Computed values

crystal	symmetry	method	result
Zn<sub>2</sub>LaCsCl<sub>8</sub>	R-3, No. 148	r2SCAN+rVV10	band centre from the valence band top (filled shells, Zn 3d) -5.21 eV; electrons per atom (filled shells, Cl 3p) 5.6; band centre from the valence band top (filled shells, Cl 3p) -1.70 eV
CuYBaTe<sub>3</sub>	Cmcm, No. 63	r2SCAN+rVV10	band centre from the valence band top (filled shells, Te 5s) -10.97 eV; electrons per atom (filled shells, Te 5p) 4.9; band centre from the valence band top (filled shells, Te 5p) -2.60 eV
KCuZrS3	Cmcm	r²SCAN	band centre from the valence band top (filled shells, S 3p) -3.30 eV
Cu<sub>2</sub>CeSr<sub>2</sub>S<sub>5</sub>	C2/m, No. 12	r²SCAN	band centre from the valence band top (filled shells, S 3p) -2.93 eV
Ag2CdSiS4	Pmn21	r²SCAN	band centre from the valence band top (filled shells, S 3p) -3.22 eV
AlNaRb<sub>2</sub>As<sub>2</sub>	Ibam, No. 72	r2SCAN+rVV10	band centre from the valence band top (filled shells, As 4p) -1.42 eV
InZnPbBr<sub>5</sub>	C2/c, No. 15	r2SCAN+rVV10	band centre from the valence band top (filled shells, In 5s) -1.97 eV; electrons per atom (filled shells, In 5p) 0.8; electrons per atom (filled shells, Br 4p) 5.5; band centre from the valence band top (filled shells, Br 4p) -2.02 eV
MnTlIBr<sub>2</sub>	P2<sub>1</sub>/m, No. 11	r2SCAN+U+rVV10	band centre from the valence band top (filled shells, I 5p) -1.21 eV; electrons per atom (filled shells, Br 4p) 5.5; band centre from the valence band top (filled shells, Br 4p) -2.13 eV